Simulation summary

single Au atom on freestanding h-BN monolayer with a 21.8° tilt grain boundary of pentagon-heptagon (5-7) pairs containing N-N bonds / HSE06+rVV10 on r2SCAN+rVV10 geometries (remark: the same calculation in r2SCAN+rVV10 missed its lab check) / binding energy (at its deepest site, against the free atom, positive if bound) 0.37 eV / energy relative to the free atom (at the transition state for passing through) 3.84 eV / energy relative to an adatom on the pristine sheet (at its deepest site) -0.05 eV / energy relative to an adatom on the pristine sheet (at the transition state for passing through) 4.16 eV
single Ti atom on free-standing monolayer 1H-WS$_2$ with a single W vacancy / rev-vdW-DF2 on r2SCAN+rVV10 geometries (remark: the same calculation in r2SCAN+rVV10 missed its lab check) / binding energy (at its deepest site, against the free atom, positive if bound) 12.23 eV / energy relative to an adatom on the pristine sheet (at its deepest site) -10.07 eV